Simulation summary

compound & space group & theory & volume [Å³ per atom] \\
\hline
La$_{2}$IrPd$_{3}$Ge$_{4}$ & P$\bar{4}$m2, #115 & DFT-r2SCAN & 19.3 \\
Ga$_{2}$Si$_{2}$O$_{7}$ & P2$_{1}$/c, #14 & PBE0 & 11.0 \\